At the r2SCAN+rVV10 level, Mo(C6H6)2 adsorbed on bare TiN(100) (coverage 0.86 per nm², intact) shows a min. nonbonded d(C···Ti), C in adsorbate, Ti in surface of 3.12 Å and a largest Δd(Mo-C) on adsorption of 0.010 Å.